Simulation summary

HgGeSe<sub>2</sub> [Pmn2<sub>1</sub>], (100) surface, film 7.8 angstroms in thickness / HSE06 / calculated smallest direct gap: 1.011 eV
zircon-type YAsO4 [I41/amd], (110) surface, 10.0 Å film / r2SCAN / calculated smallest direct gap: 4.274 eV
3R-MoS<sub>2</sub> [R3m] / r2SCAN / calculated smallest direct gap: 1.869 eV
InAl<sub>2</sub>P<sub>3</sub> [Imm2] / HSE06@PBE / calculated smallest direct gap: 2.365 eV
cubic AlAs, (110) surface, film 10.1 angstroms in thickness / PBE+D3 / calculated smallest direct gap: 1.302 eV; vs expt.: bulk AlAs (F-43m): smallest direct gap = 3.0 eV (298 K)
1T-HfS<sub>2</sub> [P-3m1], freestanding sheet, 4-layer slab / rev-vdW-DF2 / calculated smallest direct gap: 1.910 eV
LiAg<sub>3</sub>Cl<sub>4</sub> [C2/m], (100) surface, film 12.8 angstroms in thickness / PBE / calculated smallest direct gap: 1.748 eV
InAlO<sub>3</sub> [R3c], (11-20) surface, film 7.8 angstroms in thickness / HSE06 / calculated smallest direct gap: 3.155 eV
ScAlN<sub>2</sub> [P3m1], (11-20) surface, film 5.0 angstroms in thickness / HSE06 / calculated smallest direct gap: 2.753 eV
MoSeTe [R3m], sheet, 3 layers / PBE+D3(BJ) / calculated smallest direct gap: 0.474 eV
SnCdTe2 [R-3m], (11-20) surface, 4.3 Å film / LDA / calculated smallest direct gap: 1.209 eV
In<sub>2</sub>SeS [Pmn2<sub>1</sub>], (100) surface, film 4.1 angstroms in thickness / HSE06@PBE / calculated smallest direct gap: 1.841 eV